Computed values

clean (111) surface of iridium, surface Ir atom (bonded to 9 Ir, and to C of the adsorbate; 0.2 Å above the adsorbate-free surface's top heavy atom; one of 2 alike) beside the adsorbed product of the step W(CO)5* → W(CO)4* + CO* (earlier: W(CO)6 dissociates at its bond to CO), adsorbate coverage of 0.98 per nm² by r2SCAN on r2SCAN+rVV10 geometries (remark: the product may have lower forms) -> initial-state Bader charge of Ir (no core hole) 0.09 e, atoms-in-molecules (AIM) charge on Ir with the core vacancy present and its charge counted -0.07 e